Calculated properties

antifluorite lithium sulfide (space group Fm3̄m), biaxial ε∥ = +3%, (110) plane by rev-vdW-DF2 -> energy relative to the unstrained cell 7.698 meV/atom, mean in-plane stress, positive in tension 2.610 GPa